formula & case & theory & remark & result \\
\hline
Ru(Me-amd)2(CO)2 adsorbed on Ru(0001) precovered with 5.0 CH3 per nm² & 1.59 nm² cell, Me-amd: N,N'-dimethylacetamidinate & optB88-vdW//rev-vdW-DF2 & the same calculation in rev-vdW-DF2 missed its lab check on clean surfaces & E$_{ads}$ (negative if bound) -2.44 eV \\
Si-O bond cleavage in Si(OSiH$_3$)(OH)$_2$-OH by OH⁻(aq), with Si(OSiH$_3$)(OH)$_2$-OH as a model cluster for SiO$_2$ & associative pathway, 3 additional explicit waters, etchant concentration 1 mol/L & ωB97M-V/C-PCM//B3LYP-D4 & this method missed its lab check & G(reactant complex) − G(separated reactants) at 25 °C -18.6 kJ/mol; Gibbs free energy change at 25 °C from the separated reactants to transition state 1 (Si-O bond-forming step) 28.9 kJ/mol; ΔG(INT) vs. separated reactants (adduct, 25 °C) 3.0 kJ/mol; ΔG(separated reactants → TS2) for Si–O bond cleavage with transfer of hydrogen at 25 °C 32.2 kJ/mol; Gibbs free energy of the product complex relative to the separated reactants at 25 °C -19.4 kJ/mol \\